Simulation summary

formula, symmetry, case, functional, remark, ⁹⁵Mo Fermi-contact hyperfine constant [MHz], anisotropic ⁹⁵Mo hyperfine constant b (A∥ = a + 2b) [MHz]
3C-SiC, F-43m, "Mo on Si's site, 3C polytype, charge +1, spin 1/2, about D2d symmetry, nucleus: Mo with 4 C at 1.98 Å, part of the defect and with the most spin", HSE, "transition-metal guests' couplings missed their lab check; the orbital term is left out, and may be large", 55.5, 27.6